| Compound | Space group | Case | Method | Remark | Result |
|---|---|---|---|---|---|
| GaAl2N3 | P4/nmm | O substituting for N (next to 5 Al and 1 Ga), 1 in 24 | DFT (r2SCAN) | - | computed E_gap (HOMO-LUMO) 0.000 eV |
| SnSrK2Cl6 | #146 | Ba_K center (site 2 of 2), 1-in-6 replacement | rMS-RPBEl | doubtful: it includes the strain energy of another functional's geometry | ΔE_sub -0.64 eV |
| Ba2CuN2 | I4/mmm | (100) surface, 6.0 Å film | DFT (r2SCAN) | - | WF 2.68 eV |
| (010) Al5P2As2Sb surface | #8 | film thickness 4.0 Å | HSE12s | doubtful: it includes the strain energy of another functional's geometry | surface formation energy 0.66 J/m^2 |
| L21 Co2MnGe | - | Sb_Co center, 1-in-16 replacement | AM05 | - | density of states N(E) averaged over approximately EF ± 0.4 eV 0.502 states/eV per atom; spin polarisation near the Fermi level 12.28 %; total spin magnetic moment of the cell 41.8 Bohr magnetons; maximum local spin moment 3.142 Bohr magnetons |
| (11-20) Cd2RaP2 surface | #164 | film thickness 11.0 Å | r2SCAN+SOC | doubtful: it includes the strain energy of another functional's geometry | surface formation energy 0.62 J/m^2 |
| (100) PtGdSi surface | #109 | film thickness 8.2 Å | SevenNet-l3i5 (machine-learned potential) | - | surface formation energy 1.19 J/m^2 |
| Mo4Pt3Ag | Cmm2 | neutral Ag vacancy, 32-atom cell, from the pure elements | DFT (r2SCAN) | - | defect formation enthalpy ΔHf 1.01 eV |
| InAl3N4 | Cmmm | Cd substituting for In, 1 in 4 | DFT (PBEsol) | - | computed largest spacing between adjacent energy levels near the Fermi level 2.693 eV; computed E_gap (HOMO-LUMO) 0.000 eV |
| ScAgP2Se6 | - | S substituting for Se in a sheet, 1 in 18 | DFT (r2SCAN) | - | computed largest spacing between adjacent energy levels near the Fermi level 1.927 eV; computed E_gap (HOMO-LUMO) 1.927 eV |
| Sc5SbTe4 | #87 | Br_Te center, 1-in-12 replacement | DFT (PBEsol) | - | ΔE_sub 0.50 eV |
| PdRhLaSi2 | #119 | - | hybrid DFT (HSE06) | doubtful: it includes the strain energy of another functional's geometry | formation energy per atom -1.10 eV per atom |
| AlCoRhRu | #156 | - | PET-OMat-S (machine-learned potential) | - | V/N 13.4 Å3/atom |
| Zn2GeTe4 | #121 | - | HSEsol | - | computed band gap 1.30 eV |
| Si2CN4 | #7 | Cr_Si center, 1-in-8 replacement | SevenNet-l3i5 (machine-learned potential) | - | ΔE_sub 2.89 eV |
| Sn7Ge2Si7 | P2 | Bi substituting for Sn (site 4 of 5), 1 in 14 | DFT (PBEsol) | - | density of states N(E) averaged over approximately EF ± 0.4 eV 0.185 states/eV per atom |
| Ag2Au | #70 | Ga_Au center, 1-in-8 replacement | DFT (PBEsol) | - | density of states N(E) averaged over approximately EF ± 0.4 eV 0.274 states/eV per atom |
| V2CSn MAX phase | P63/mmc | (11-20) surface, 4.6 Å film | DFT (PBEsol) | - | surface formation energy 2.33 J/m^2 |
| SrCo2Ga2 | I4/mmm | - | DFT (PBEsol) | without LO-TO splitting | maximum zone-center phonon frequency (no LO-TO splitting) 287 cm^-1 |
| NiFe | I41/amd | (001) surface, 12.4 Å film | BEEF-vdW | doubtful | density of states N(E) averaged over approximately EF ± 0.2 eV 1.005 states/eV per atom; spin polarisation near the Fermi level -80.18 % |
| Sn5TeSe5 | P-1 | neutral Sn vacancy (site 1 of 3), 33-atom cell | r2SCAN+SOC | - | density of states N(E) averaged over approximately EF ± 0.4 eV 0.411 states/eV per atom |
| beta-TiAl2O5 | - | Ni_Al center, 1-in-12 replacement | hybrid DFT (HSE06) | - | cell parameter a 3.590 Å; lattice parameter b 9.370 Å; c lattice constant 9.671 Å; mean dopant–neighbour distance over the 6 closest atoms 1.988 Å; ΔV_atom/V_atom 0.660 % |
| HfTiS2Se2 | C2/m | sheet, 2 layers | HSE06+D3 | - | mean NN distance 2.488 Å; out-of-plane distance between the outermost atoms 9.281 Å; mean interlayer distance 6.162 Å |
| Ni3GeSi2 | P21/m | neutral Ge-on-Ni antisite (next to 2 Ge, 4 Ni and 4 Si), 24-atom cell, from the pure elements | DFT (PBEsol) | - | defect formation enthalpy ΔHf 3.43 eV |